First-principles data

crystal, space group, method, result
Sc4AuSnN2, P-6m2, r²SCAN, V_zz at the Au nucleus -33.3 ×10²¹ V/m²; η of the EFG at Au 0.00; abs(C_Q) for Au 441 MHz; highest Au NQR frequency 221 MHz
Ba2Mg3Pt2, C2/m, r²SCAN, V_zz at the Pt nucleus 19.0 ×10²¹ V/m²; η of the EFG at Pt 0.65
monoclinic Ba₇Au₄Zn, "Cm, no. 8", r²SCAN, V_zz at the Zn nucleus -2.32 ×10²¹ V/m²; η of the EFG at Zn 0.74; abs(C_Q) for Zn 6.84 MHz; highest Zn NQR frequency 1.89 MHz
trigonal AcScIrO₆, "P312, no. 149", r²SCAN, V_zz at the Ir nucleus -0.42 ×10²¹ V/m²; η of the EFG at Ir 0.86; abs(C_Q) for Ir 8.34 MHz; highest Ir NQR frequency 4.66 MHz
orthorhombic SrYAuTeSe₂, "Cmcm, no. 63", r2SCAN+rVV10, V_zz at the Au nucleus 9.15 ×10²¹ V/m²; η of the EFG at Au 0.42; abs(C_Q) for Au 121 MHz; highest Au NQR frequency 62.2 MHz
orthorhombic La₅PtZn₂, "Pbam, no. 55", r²SCAN, V_zz at the Pt nucleus 36.1 ×10²¹ V/m²; η of the EFG at Pt 0.19
tetragonal HfPt₂Cu, "I4/mmm, no. 139", r²SCAN, V_zz at the Hf nucleus -9.45 ×10²¹ V/m²; abs(C_Q) for Hf 770 MHz; highest Hf NQR frequency 165 MHz; V_zz at the Pt nucleus 7.53 ×10²¹ V/m²; η of the EFG at Pt 0.00
monoclinic Hg₂SnCl₆, "C2/c, no. 15", r2SCAN+rVV10, V_zz at the Hg nucleus -57.0 ×10²¹ V/m²; η of the EFG at Hg 0.13; abs(C_Q) for Hg 534 MHz; highest Hg NQR frequency 267 MHz
orthorhombic Ca₂Ir₂ZnAl, "Ibam, no. 72", r²SCAN, V_zz at the Ir nucleus 3.11 ×10²¹ V/m²; η of the EFG at Ir 0.82
cubic LaAu₃Sc₄O₁₂, "Im3̄, no. 204", r²SCAN, V_zz at the Au nucleus 8.01 ×10²¹ V/m²; η of the EFG at Au 0.99; abs(C_Q) for Au 106 MHz; highest Au NQR frequency 61.0 MHz
orthorhombic YIrAl₄, "Pmma, no. 51", r²SCAN, V_zz at the Ir nucleus -13.2 ×10²¹ V/m²; η of the EFG at Ir 0.13; abs(C_Q) for Ir 259 MHz; highest Ir NQR frequency 130 MHz
orthorhombic FrAuNpTe₃, "Cmcm, no. 63", r2SCAN+rVV10, V_zz at the Au nucleus -5.23 ×10²¹ V/m²; η of the EFG at Au 0.23; abs(C_Q) for Au 69.2 MHz; highest Au NQR frequency 34.9 MHz
RhAuAl2, Amm2, r²SCAN, V_zz at the Au nucleus 12.8 ×10²¹ V/m²; η of the EFG at Au 0.78; abs(C_Q) for Au 169 MHz; highest Au NQR frequency 92.9 MHz
tetragonal LiBiHg₂S₄, "I4̄2m, no. 121", r2SCAN+rVV10, V_zz at the Hg nucleus 0.48 ×10²¹ V/m²; η of the EFG at Hg 0.00; abs(C_Q) for Hg 4.51 MHz; highest Hg NQR frequency 2.26 MHz
AgAuSn2Te4, P2/m, r2SCAN+rVV10, V_zz at the Au nucleus 1.97 ×10²¹ V/m²; η of the EFG at Au 0.35; abs(C_Q) for Au 26.0 MHz; highest Au NQR frequency 13.3 MHz
orthorhombic YIrZn, "Pnma, no. 62", r²SCAN, V_zz at the Ir nucleus 15.4 ×10²¹ V/m²; η of the EFG at Ir 0.87; abs(C_Q) for Ir 304 MHz; highest Ir NQR frequency 170 MHz
monoclinic Li₄InOsO₆, "C2, no. 5", r²SCAN, V_zz at the Os nucleus -2.14 ×10²¹ V/m²; η of the EFG at Os 0.35
monoclinic CeCrOSe₂, "C2/m, no. 12", r²SCAN, V_zz at the O nucleus 3.09 ×10²¹ V/m²; η of the EFG at O 0.10; abs(C_Q) for O 1.91 MHz; highest O NQR frequency 0.573 MHz
orthorhombic Rh₃Au₂Bi₈, "Cmmm, no. 65", r2SCAN+rVV10, V_zz at the Au nucleus 3.54 ×10²¹ V/m²; η of the EFG at Au 0.20; abs(C_Q) for Au 46.8 MHz; highest Au NQR frequency 23.6 MHz
monoclinic Sr₂TaVO₆, "P2₁/c, no. 14", r2SCAN+U, V_zz at the Sr nucleus -1.68 ×10²¹ V/m²; η of the EFG at Sr 0.26; abs(C_Q) for Sr 12.4 MHz; highest Sr NQR frequency 2.06 MHz; V_zz at the Ta nucleus -11.5 ×10²¹ V/m²; η of the EFG at Ta 0.54
orthorhombic Sr₂RhIrIn₄, "Amm2, no. 38", r²SCAN, V_zz at the Ir nucleus 15.6 ×10²¹ V/m²; η of the EFG at Ir 0.23; abs(C_Q) for Ir 308 MHz; highest Ir NQR frequency 155 MHz
hexagonal Ba₃Sr₃AuIn₂, "P6̄2m, no. 189", r²SCAN, V_zz at the Sr nucleus -1.79 ×10²¹ V/m²; η of the EFG at Sr 0.35
SrPt2In2, I4/mmm, r²SCAN, V_zz at the Pt nucleus -15.0 ×10²¹ V/m²; η of the EFG at Pt 0.00
monoclinic NiIrAs₆, "C2/m, no. 12", r²SCAN, V_zz at the Ir nucleus -3.19 ×10²¹ V/m²; η of the EFG at Ir 0.71
tetragonal HfRhIr₂, "P4/mmm, no. 123", r²SCAN, V_zz at the Hf nucleus -4.22 ×10²¹ V/m²; abs(C_Q) for Hf 343 MHz; highest Hf NQR frequency 73.6 MHz
Sr3AuGa, C2/m, r²SCAN, V_zz at the Au nucleus -8.84 ×10²¹ V/m²; η of the EFG at Au 0.81; abs(C_Q) for Au 117 MHz; highest Au NQR frequency 64.5 MHz
hexagonal EuPd₂Pt₃, "P6/mmm, no. 191", r²SCAN, V_zz at the Eu nucleus -3.70 ×10²¹ V/m²; η of the EFG at Eu 0.40; abs(C_Q) for Eu 80.7 MHz; highest Eu NQR frequency 23.5 MHz
monoclinic NiRhIr₂, "C2/m, no. 12", r²SCAN, V_zz at the Ir nucleus 5.53 ×10²¹ V/m²; η of the EFG at Ir 0.00; abs(C_Q) for Ir 109 MHz; highest Ir NQR frequency 54.5 MHz
rhombohedral Li₆AuSn, "R3̄m, no. 166", r²SCAN, V_zz at the Au nucleus 13.8 ×10²¹ V/m²; η of the EFG at Au 0.00; abs(C_Q) for Au 182 MHz; highest Au NQR frequency 91.2 MHz
rhombohedral MgPt₆Al₈, "R3̄, no. 148", r²SCAN, V_zz at the Pt nucleus -7.73 ×10²¹ V/m²; η of the EFG at Pt 0.11
orthorhombic ScRuIrGa, "Pmmm, no. 47", r²SCAN, V_zz at the Ir nucleus 15.4 ×10²¹ V/m²; η of the EFG at Ir 1; abs(C_Q) for Ir 305 MHz; highest Ir NQR frequency 176 MHz
K2AuH3, C2/c, r²SCAN, V_zz at the Au nucleus 78.3 ×10²¹ V/m²; η of the EFG at Au 0.56